DFT results

Compound; Symmetry; Case; Functional; Net magnetic moment [μB/atom]
CoRu2Cu; #123; -; r2SCAN+rVV10; 0.60
CuC4N2H4Cl2; #12; at a pressure of 6 GPa; r2SCAN+D4; 0.08